First-principles data

| Crystal | Symmetry | System | Method | κ_L along a [W m-1 K-1] | b-axis lattice thermal conductivity [W m-1 K-1] | κ_lat (c axis) [W m-1 K-1] |
|---|---|---|---|---|---|---|
| CaTaAsO6 | P-31c, #163 | at 300 K | r2SCAN meta-GGA | 7.0 | 7.0 | 3.5 |